Simulation summary

At the HSE06 level, CuGaAsCl (I2$_{1}$2$_{1}$2$_{1}$) (remark: doubtful: the step to a band edge, which was taken from another method's bands, may not hold here) shows a theoretical min. direct gap of 1.377 eV.

According to PBE, ZrCr3N4 (Cmmm) (remark: not the ground state; doubtful) has a N(E) within ~0.2 eV of E$_{F}$ of 0.393 states/eV per atom and a spin polarization around the Fermi energy of 28.23 %.